DFT results

r2SCAN with HSE06 band edges gives a substitutional Rh impurity at the Si site (Rh_Si) in α-Si3N4 (6c Wyckoff site, 4 N neighbors, mean distance 1.74 Å) (remark: less sure for a partly filled d or f shell; an unsure finite-size correction; the carriers may be the host's own; a charge may not be stable; the host's gap may be too narrow) a trap level Et − Ev (-4/-5) of 5.78 eV and a trap depth Ec − Et (-4/-5) of 0.35 eV.

r2SCAN+rVV10 with spin–orbit coupling gives Rh substitutional at the Mo site of freestanding single-layer 2H-MoSe2 (remark: such values missed their lab check) an acceptor ionization energy (0/-1) of 1.27 eV, a trap depth Ec − Et (0/-1) of 0.19 eV, a vacuum-aligned ε(0/-1) of -4.21 eV, a trap level Et − Ev (-1/-2) of 1.99 eV, a trap depth Ec − Et (-1/-2) of -0.52 eV and a vacuum-aligned ε(-1/-2) of -3.50 eV.

r2SCAN with HSE06 band edges + a hydrogenic model with r2SCAN's band mass gives a substitutional Ta impurity at the Sr site (Ta_Sr) in cubic SrTiO3 (#221) (remark: spin-orbit coupling matters here, and is left out; less sure for a partly filled d or f shell; the host's gap is unsure) a trap level Et − Ev (+3/+2) of 3.32 eV, a trap depth Ec − Et (+3/+2) of 0.01 eV, a trap level Et − Ev (+2/+1) of 3.33 eV, a trap depth Ec − Et (+2/+1) of 0.00 eV, a trap level Et − Ev (+1/0) of 3.33 eV and a donor ionization energy (+1/0) of 0.00 eV.

r2SCAN+rVV10 with spin–orbit coupling predicts that substitutional In on the Sn site in a freestanding puckered SnS monolayer (remark: such values missed their lab check) has a trap level Et − Ev (+1/-1) of 0.77 eV, a trap depth Ec − Et (+1/-1) of 1.01 eV and a vacuum-aligned ε(+1/-1) of -4.19 eV.

HSE06 predicts that a substitutional Zr impurity at the Sc site (Zr_Sc) in ordered Sc0.125Al0.875N (#8) (chemically ordered alloy) (remark: less sure for a partly filled d or f shell; the host's gap may be too narrow; this method missed its lab check) has a trap level Et − Ev (+1/0) of 4.80 eV and a donor ionization energy (+1/0) of 0.57 eV.

HSE06 predicts that a substitutional Ir impurity at the Hf site (Ir_Hf) in baddeleyite-type HfO2 (spin state with total moment 3 μB for defect charge +2 and 2 μB for defect charge +1, metastable form of the defect at charge +1) (remark: the spin is unsure) has a trap level Et − Ev (+2/+1) of 0.90 eV and a trap depth Ec − Et (+2/+1) of 4.82 eV.

HSE06 predicts that Ir on Si's site in alpha-quartz SiO2 (P3221) (in its lowest form at each charge) (remark: not checked against measurements) has a trap level Et − Ev (+1/0) of 2.11 eV, a pressure coefficient of the (+1/0) transition level relative to the valence band maximum of 212 meV/GPa and a pressure dependence of the (+1/0) level depth below EC, d(EC − ET)/dP of -107 meV/GPa.

DD-r2SCAN predicts that a substitutional Cu impurity at the In site (Cu_In) in bixbyite In2O3 (on In bonded to 6 O at 2.18 Å on average, magnetization 3 μB per cell at charge +1 and 2 μB per cell at charge 0) (remark: the spin is unsure; the host itself traps this carrier about as well) has a trap level Et − Ev (+1/0) of 0.84 eV and a donor ionization energy (+1/0) of 2.68 eV.

r²SCAN predicts that interstitial O in amorphous Ga-Zn oxide (Ga:Zn = 1:5) (at a site where it rests at charge 0 as a peroxide ion, with O bonded to Zn at 1.97 Å, Zn at 2.26 Å, Zn at 2.31 Å, Zn at 2.35 Å, and O bonded to Zn at 2.01 Å, Zn at 2.16 Å) (remark: a learned potential made the glass; not checked against measurements, and a related check on crystals missed; one site in one model) has a trap level Et − Ev (0/-2) of 0.52 eV.

rev-vdW-DF2 predicts that Al on W's site in free-standing monolayer 2H-WS2 (remark: such values missed their lab check) has a trap level Et − Ev (+1/0) of -0.05 eV, a donor ionization energy (+1/0) of 1.92 eV, a vacuum-aligned ε(+1/0) of -5.98 eV, an acceptor ionization energy (0/-1) of 0.96 eV, a trap depth Ec − Et (0/-1) of 0.90 eV and a vacuum-aligned ε(0/-1) of -4.97 eV.

HSE06 gives a H interstitial defect (H_i) in ZnTe (#216) (remark: spin-orbit coupling matters here, and is left out) a trap level Et − Ev (+1/-1) of 1.10 eV and a trap depth Ec − Et (+1/-1) of 1.23 eV.

HSE06 on r2SCAN geometries predicts that an Y-atom interstitial in amorphous SiCN:H film material with hydrogen concentration of 39 at.% (cell average, taking the minimum-energy configuration from each cell) (remark: not checked against measurements; the glass is a bond-switching model) has a trap level Et − Ev (+3/+1) of 0.76 eV and a trap level Et − Ev (+1/0) of 3.47 eV.

r²SCAN predicts that a C interstitial defect (C_i) in zinc-blende Si0.5Ge0.5 (ordered alloy, lowest-energy configuration for each charge state) (remark: not checked against measurements) has an acceptor ionization energy (0/-1) of 0.58 eV, a pressure coefficient of the (0/-1) transition level relative to the valence band maximum of -6 meV/GPa and a pressure dependence of the (0/-1) level depth below EC, d(EC − ET)/dP of -12 meV/GPa.

DD-r2SCAN gives a substitutional Al impurity at the Sn site (Al_Sn) in rutile SnO2 (lowest formation energy configuration for each q) (remark: not checked against measurements) an acceptor ionization energy (0/-1) of 1.39 eV, a pressure coefficient of the (0/-1) transition level relative to the valence band maximum of -5 meV/GPa and a pressure dependence of the (0/-1) level depth below EC, d(EC − ET)/dP of 58 meV/GPa.

HSE06 gives W on In's site in InGaZnO4 (P2/m) (with its cations ordered, in its lowest form at each charge) (remark: a doubtful state; its two charges lie on unlike sites or axes; not checked against measurements) a trap level Et − Ev (+3/+2) of 2.08 eV, a pressure coefficient of the (+3/+2) transition level relative to the valence band maximum of -49 meV/GPa and a pressure dependence of the (+3/+2) level depth below EC, d(EC − ET)/dP of 72 meV/GPa.

r²SCAN gives the Al–C complex (Al_Zr–C_O) in ordered Hf0.5Zr0.5O2 (#7) (ordered alloy, lowest-energy configuration for each charge state) (remark: not checked against measurements) a trap level Et − Ev (+3/0) of 2.52 eV, a pressure coefficient of the (+3/0) transition level relative to the valence band maximum of 1 meV/GPa and a pressure dependence of the (+3/0) level depth below EC, d(EC − ET)/dP of 12 meV/GPa.